compound  space group  case  theory  remark  result
triclinic ZnScRbBr3Cl3  P1, No. 1  -  HSE06  -  volume 32.4 Å³/atom
tetragonal CdCu2Sr2O2S2  I4/mmm, No. 139  constrained to the Sr2Cu2ZnO2S2 lattice  AM05  -  calculated band gap 0.00 eV
Cu2SiTe3  Cmc21  -  PBEsol  -  elastic Debye temperature 243.9 K
rhombohedral Al2GaB2N5  R3m, No. 160  -  PET-MAD-S 1.6 (machine-learned potential)  without LO-TO splitting  highest zone-center phonon 1211 cm-1
GaAl2N3  P3m1  at 4.5 GPa  r2SCAN  -  lowest optical phonon at the zone centre (negative if imaginary) 149.4 cm⁻¹; mean lattice thermal conductivity at 300 K 159.1 W/(m K); lattice thermal conductivity across the c axis at 300 K 190.8 W/(m K); lattice thermal conductivity along the c axis at 300 K 95.81 W/(m K); mean lattice thermal conductivity at 300 K with a single isotope of each element 169.3 W/(m K)
trigonal AlSeCl  P3m1, No. 156  -  HSE06+D3  -  highest zone-centre vibration of the computed cell 577.9 cm⁻¹
rhombohedral Ga2In2PAs3  R3m, No. 160  under 4 GPa pressure  PBEsol  without LO-TO splitting  highest zone-center phonon 338 cm-1
tetragonal CaCs2I2Cl2  I4/mmm, No. 139  -  HSE06  -  calculated band gap 4.98 eV
cubic ZnCa3O  Pm-3m, No. 221  -  HSE06  -  density of states within about 0.2 eV of the Fermi level 0.442 states/eV per atom
In2Se5S  P1  +1% uniaxial strain along [001]  rVV10  without LO-TO splitting  highest zone-center phonon 266 cm-1
monoclinic ZnCdSi2Sb2P2  C2, No. 5  -  PBEsol  -  formation energy -0.03 eV/atom
cubic Cu4PdZr  F-43m, No. 216  -  HSE06  -  density of states within about 0.2 eV of the Fermi level 0.295 states/eV per atom; shear modulus (Hill average) 49.32 GPa; Young's modulus (Hill average) 133.4 GPa; elastic constant C11 229.2 GPa; elastic constant C12 111.3 GPa; elastic constant C44 43.77 GPa
Ga4Al3PAs6  R3m  +3% uniaxial strain along [0001]  r2SCAN  -  energy relative to the unstrained cell 8.817 meV/atom; uniaxial stress, positive in tension 4.166 GPa
trigonal Cu2BaSe2  P-3m1, No. 164  constrained to the SrCu2Se2 lattice  HSE06  without LO-TO splitting  highest zone-center phonon 204 cm-1
B1 VC  -  -  HSE06  -  density of states within about 0.4 eV of the Fermi level 0.407 states/eV per atom; highest zone-centre vibration of the computed cell 667.9 cm⁻¹
trigonal AlGa2BAs4  P3m1, No. 156  -  PET-OMat-S (machine-learned potential)  without LO-TO splitting  highest zone-center phonon 587 cm-1